{"compound": "m-phase Hf0.5Zr0.5O2 (P21/c) containing barium at 3.12% and tantalum at 6.25% of all cations", "system": "relaxed lattice parameters and positions (zero stress), one Zr15Hf14Ta2BaO64 SQS, no configurational averaging", "method": "PBEsol", "remark": "not checked against measurements", "calculated band gap (counting any defect levels) [eV]": 3.3}
{"compound": "antipolar orthorhombic (Pbca) HfO2 with Y on 9.38% of the cation sites and P on 9.38% of the cation sites", "system": "stress-free, one quasi-random Hf26Y3P3O64 cell", "method": "HSE06 on r2SCAN+rVV10 geometries", "remark": "not checked against measurements", "calculated band gap (counting any defect levels) [eV]": 5.5}
{"compound": "antipolar Pbca-HfO2 with 12.5% of the host cations replaced by aluminum and 3.12% of the oxygen sites left vacant to compensate", "system": "polar-phase (001) in-plane lattice, ε∥ = +2%, this phase in its lowest-energy epitaxial orientation, single quasirandom Hf28Al4O62 supercell", "method": "r2SCAN+rVV10", "remark": "not checked against measurements", "calculated band gap (counting any defect levels) [eV]": 4.3}
{"compound": "Ca-doped wurtzite ZnO with Ca on 25% of cation sites", "system": "(0001)-oriented film at +3% epitaxial strain, biaxial, one Zn36Ca12O48 special quasirandom structure, uniform switching through the hexagonal layered (h-BN-type) phase", "method": "HSE06 on r2SCAN+rVV10 geometries", "calculated band gap (at the transition state) [eV]": 3.3}
{"compound": "Mg-Ti co-doped h-BN-like AlN (8.33% Mg, 8.33% Ti of cation sites), constrained to be planar", "system": "film constrained in plane to the (0001) net of the wurtzite phase, equibiaxial strain -2%, alloy modeled by one Al40Mg4Ti4N48 SQS", "method": "HSE06 on r2SCAN+rVV10 geometries", "remark": "this method missed its lab check", "calculated band gap (counting any defect levels) [eV]": 2.3}
{"compound": "P21/c ZrO2 with 12.5% of the cations replaced by Tb, charge-balanced by O vacancies at 3.12% site concentration", "system": "relaxed lattice parameters and positions (zero stress), one Zr28Tb4O62 SQS, no configurational averaging", "method": "LDA", "remark": "not checked against measurements; 4f levels left out", "calculated band gap (counting any defect levels) [eV]": 3.5}
{"compound": "La-doped tetragonal (P42/nmc) Hf0.75Zr0.25O2 with La on 12.5% of cation sites and compensating vacancies on 3.12% of O sites", "system": "relaxed lattice parameters and positions (zero stress), one Hf21Zr7La4O62 SQS, no configurational averaging", "method": "HSE06 on r2SCAN+rVV10 geometries", "remark": "not checked against measurements; the tetragonal cell is distorted, and is tetragonal only on average; nearer to cubic than to tetragonal", "calculated band gap (counting any defect levels) [eV]": 5.6}
{"compound": "single-layer GaInSSe2 with the α-In2Se3 structure, layer sequence Se–Ga–S–In–Se from the bottom", "system": "relaxation started from the polar configuration with the tetrahedral metal site below the octahedral one", "method": "r2SCAN", "remark": "not checked against measurements", "calculated band gap [eV]": 0.9}
{"compound": "monoclinic (P21/c) ZrO2 with Al on 6.25% of the cation sites and H on 3.12% of the anion sites", "system": "stress-free, one quasi-random Zr30Al2O62H2 cell", "method": "HSE06 on r2SCAN+rVV10 geometries", "remark": "not checked against measurements", "calculated band gap (counting any defect levels) [eV]": 4.9}
{"compound": "anatase TiO2 with 1 In for Ti and 1 interstitial Li in 16 formula units", "system": "lowest arrangement found, stress-free, space group Pm", "method": "r2SCAN+rVV10", "remark": "not checked against measurements; functionals give different space groups", "calculated band gap [eV]": 2.5}
{"compound": "antipolar Pbca-Hf0.5Zr0.5O2 with 12.5% of the host cations replaced by lanthanum and 3.12% of the oxygen sites left vacant to compensate", "system": "polar-phase (111) in-plane lattice, ε∥ = +2%, this phase in its lowest-energy epitaxial orientation, single quasirandom Hf14Zr14La4O62 supercell", "method": "LDA", "remark": "not checked against measurements", "calculated band gap (counting any defect levels) [eV]": 3.7}
{"compound": "vacancy-compensated Y-doped Pca2₁ HfO2, Y on 6.25% of cation sites and vacancies on 1.56% of O sites", "system": "-1% biaxially strained (001) film, disorder represented by a single Hf30Y2O63 SQS, concerted polarization flip, polar and spacer layers exchanging roles", "method": "HSE06 on r2SCAN+rVV10 geometries", "calculated band gap (at the transition state) [eV]": 5.4}
{"compound": "Zn-Hf co-doped h-BN-like AlN (8.33% Zn, 8.33% Hf of cation sites), constrained to be planar", "system": "film constrained in plane to the (0001) net of the wurtzite phase, equibiaxial strain +1%, alloy modeled by one Al40Zn4Hf4N48 SQS", "method": "HSE06 on r2SCAN+rVV10 geometries", "remark": "this method missed its lab check", "calculated band gap (counting any defect levels) [eV]": 3.3}
{"compound": "a bilayer of SnSSe (S-Sn-Se from the bottom) on SnSe2 in AbC AbC stacking", "system": "sites lettered from the bottom, anions in capitals, strained to a common lattice", "method": "r2SCAN+rVV10", "remark": "not checked against measurements", "calculated band gap [eV]": 0.9}
{"compound": "ZrO2 in the polar orthorhombic Pca2₁ phase with Al on 12.5% of the cation sublattice, layered by filling adjacent cation planes ⊥ b in turn, and charge-compensating vacancies on 3.12% of O sites", "system": "stress-free Zr28Al4O62 supercell, uniform polarization switching through the Pbcm phase, oxygen passing through the cation planes", "method": "HSE06 on r2SCAN+rVV10 geometries", "remark": "the polar phase is strongly distorted; includes an atom's hop to another site", "calculated band gap (at the transition state) [eV]": 5.1}
{"compound": "antipolar orthorhombic (Pbca) Hf0.5Zr0.5O2 with Al on 12.5% of the cation sites and compensating vacancies on 3.12% of the O sites", "system": "clamped to the polar phase's (001) plane at 0% biaxial strain, in its own lowest orientation, one quasi-random Hf14Zr14Al4O62 cell", "method": "HSE06 on r2SCAN+rVV10 geometries", "remark": "not checked against measurements", "calculated band gap (counting any defect levels) [eV]": 5.3}
{"compound": "antipolar orthorhombic (Pbca) HfO2 with Ca on 3.12% of the cation sites and Ta on 6.25% of the cation sites", "system": "stress-free, one quasi-random Hf29Ta2CaO64 cell", "method": "HSE06 on r2SCAN+rVV10 geometries", "remark": "not checked against measurements", "calculated band gap (counting any defect levels) [eV]": 5.4}
{"compound": "bilayer of GaSe-type GaInTe2 (Te-Ga-In-Te from the bottom) in AbbA CaaC stacking", "system": "atomic planes listed from the bottom, A/B/C for anions and a/b/c for cations", "method": "HSE06 on r2SCAN+rVV10 geometries", "remark": "not checked against measurements", "calculated band gap [eV]": 1.5}
{"compound": "GaSe-type Ga2SeTe homobilayer with Se-terminated inner faces and Te-terminated outer faces in AbbA CbbC stacking, Ga pairs in the middle of each layer", "system": "atomic planes listed from the bottom, A/B/C for anions and a/b/c for cations", "method": "HSE06 on r2SCAN+rVV10 geometries", "remark": "not checked against measurements", "calculated band gap [eV]": 1.8}
{"compound": "4-layer GaS stack with AbbA BccB AbbA BaaB stacking", "system": "atomic planes listed from the bottom, A/B/C for anions and a/b/c for cations", "method": "HSE06 on r2SCAN+rVV10 geometries", "remark": "not checked against measurements", "calculated band gap [eV]": 2.6}
{"compound": "antipolar orthorhombic Pbca HfO2 with cation fractions of 6.25% lanthanum and 6.25% tantalum", "system": "polar-phase (001) in-plane lattice, ε∥ = -2%, this phase in its lowest-energy epitaxial orientation, single quasirandom Hf28La2Ta2O64 supercell", "method": "r2SCAN+rVV10", "remark": "not checked against measurements", "calculated band gap (counting any defect levels) [eV]": 4.0}
{"compound": "antipolar orthorhombic ZrO2 (space group Pbca) in which vanadium substitutes for 6.25% of the cations and nitrogen for 3.12% of the anions", "system": "relaxed lattice parameters and positions (zero stress), one Zr30V2O62N2 SQS, no configurational averaging", "method": "r2SCAN", "remark": "not checked against measurements", "calculated band gap (counting any defect levels) [eV]": 2.5}
{"compound": "polar orthorhombic (Pca21) ZrO2 with Sc on 6.25% of the cation sites and Cl on 3.12% of the anion sites", "system": "stress-free, one quasi-random Zr30Sc2O62Cl2 cell, uniform polarization reversal with the polar and spacer layers swapping roles", "method": "HSE06 on r2SCAN+rVV10 geometries", "calculated band gap (at the transition state) [eV]": 5.5}
{"compound": "antipolar orthorhombic Pbca HfO2 with cation fractions of 6.25% yttrium and 6.25% niobium", "system": "polar-phase (001) in-plane lattice, ε∥ = -2%, this phase in its lowest-energy epitaxial orientation, single quasirandom Hf28Y2Nb2O64 supercell", "method": "HSE06 on r2SCAN+rVV10 geometries", "remark": "not checked against measurements", "calculated band gap (counting any defect levels) [eV]": 4.7}